According to r2SCAN with half a core hole, an O atom (neighbours Zn at 1.92 Å (which has 4 O), Zn at 1.94 Å (4 O), Zn at 2.12 Å (4 O), In at 2.12 Å (5 O)) in a-InGaZnO4 obtained at a quenching rate of 3 K ps⁻¹ (melt-quench model no. 4, without defects, 1 eV smearing, energy calibration from the experimental ZnO peak position) (remark: not checked against measurements; a learned potential made the glass) has an oxygen K-shell absorption cross-section σ at the spectrum's only peak of 1.28 Mb.
According to r2SCAN+rVV10, wurtzite Zn0.67Mg0.33O with Zr on 2.08% of the cation sites and compensating vacancies on 2.08% of the cation sites (stress-free, one quasi-random Zn30Mg16ZrO48 cell, single domain) (remark: not checked against measurements) has a stress-form piezoelectric constant (e33) of 1.95 C/m2, a stress-form piezoelectric constant (e31) of -0.60 C/m2, a stress-form piezoelectric constant (e15) of -0.41 C/m2 and an effective piezoelectric stress coefficient e31,f of a clamped film of -2.13 C/m2.
According to RPBE, a •N≡Ga3 center near the interface of Si3N4 on GaN(1-100) (1.0 Å into the GaN from interface 2, total charge 0, reaction: N• + H2 → N-H + H) (remark: one path at one site in one model; not checked against measurements) has an energy of the final state with respect to the neutral dangling bond plus free H2 of 0.54 eV and a reaction energy for infinitely separated reactants and products of 0.26 eV.
According to r2SCAN+rVV10, atomic H adsorbed on 4H-SiC(0001), with one H on each top Si atom (coverage of 1.02 nm⁻²) (remark: at best metastable, as a reacted form is lower in r2SCAN+rVV10; a bond of the surface opens) has a slab deformation energy of 3.02 eV, an adsorbate-surface interaction energy relative to the deformed fragments of -3.15 eV, a nonlocal vdW term of the adsorption energy of -0.01 eV, a ΔZPE_ads of 0.30 eV and an ω_max of the adsorbate (harmonic) of 2827 cm-1.
According to ωB97M-V/SMD//B3LYP-D4, the scission by HF(aq) with HCl(aq) of the Si–N bond in the Si(OH)3-NH2 cluster model of SiN_x (3 extra explicit H2O, [preassociated etchant] = 1 M, associative mechanism) (remark: this method missed its lab check) has a free energy of the pre-reaction complex with respect to the isolated reactants at 25 °C of -29.3 kJ mol⁻¹, a G_rel of the Si–F bond-forming, H-transfer transition state TS1 (25 °C, zero at separated reactants) of -15.6 kJ mol⁻¹, a Gibbs free energy of the intermediate (adduct) relative to the separated reactants at 25 °C of -56.5 kJ mol⁻¹, a Gibbs free energy of TS2 (Si–N bond cleavage) relative to the separated reactants at 25 °C of -40.3 kJ mol⁻¹ and a relative Gibbs energy of the post-reaction complex (25 °C, separated reactants as zero) of -116.6 kJ mol⁻¹.
At the PBE0-D3(BJ)//ωB97X-D3(BJ) level, the gas-phase dissociative electron attachment e⁻ + TaF4(OtBu) → TaF3(OtBu) + F⁻ (remark: not checked against measurements) shows a thermochemical reaction threshold ΔE(0 K) of 2.73 eV.
At the optB88-vdW//rev-vdW-DF2 level, loss of hydrogen to the surface, cyclo[C(CH2CH3)(SiH2)CHCHCHCH]* → cyclo[C(CH2CH3)(SiH)CHCHCHCH]* + H*, on Ni-terminated δ-Ni2Si(100) (axes b < a < c) (remark: not checked against measurements) shows an energy of reaction with all species adsorbed separately of 0.09 eV.
At the ωB97M-V/SMD//B3LYP-D4 level, the second transition state in the aqueous cleavage of the Si-N bond of Si(NH2)2F-NHSiH3 (a cluster model of silicon nitride) by water (helped by ethylenediamine) (3 further explicit waters, etchant at 1 mol/L, associative path; at this point: H transfer) shows a Si-N WBO (bond to leaving group) of 0.73, an IAO charge on the central Si atom of 1.79 e and an IAO charge q(N) of the leaving atom of -1.19 e.